First-principles data

Q: What does LDA give for a two-dimensional structure of V3GeSe8 (+2.4% equibiaxial in-plane strain)?
A: The magnetic moment is 0.00 μB per atom.

Q: What does LDA give for RuZrSr2O6 [No. 87]?
A: The magnetic moment is 0.20 μB per atom.

Q: What does PBE give for CrVO4 [I41md] (+0.75% shear strain between [100] and [001])?
A: The magnetic moment is 0.50 μB per atom.

Task: estimate the r2SCAN+rVV10 result for CuRh [No. 194] (in the CoCu lattice).
Answer: magnetic moment 0.22 μB per atom

Task: estimate the LDA result for Fe2Mn [No. 12] (+2.4% [001] uniaxial strain).
Answer: magnetic moment 0.00 μB per atom

Q: What does LDA give for Zn2MnLa [No. 123] (-1% [100] uniaxial strain)?
A: The magnetic moment is 0.84 μB per atom.

Task: estimate the PBEsol result for Co4GeSi [No. 12] (in the Pt4GeSi lattice).
Answer: magnetic moment 0.51 μB per atom

Q: What does PBE+U give for VErC2 [No. 166]?
A: The magnetic moment is 0.75 μB per atom.